Computed values

We ran r2SCAN meta-GGA on AuIrBa2 (P-3m1, trigonal) and found that its RMS Fermi velocity vF,rms is 4.71 10⁵ m/s, its ωp,a is 2.03 eV, its b-axis plasma frequency is 2.03 eV and its plasma frequency along the c axis is 2.69 eV.

When In4Se (I4/m, tetragonal) is calculated with r2SCAN+rVV10, from the Fermi surface, the mean intraband plasma frequency is 6.20 eV.